Calculated properties

With HSE06 on r2SCAN+rVV10 geometries, we obtain for wz-AlN:Ca,Hf with 16.7% Ca and 16.7% Hf as percentages of all cation sites ((0001) growth plane, +2% biaxial strain, disorder represented by a single quasi-random Al$_{32}$Ca$_{8}$Hf$_{8}$N$_{48}$ supercell) (remark: this method missed its lab check) a calculated band gap (counting any defect levels) of 2.9 eV.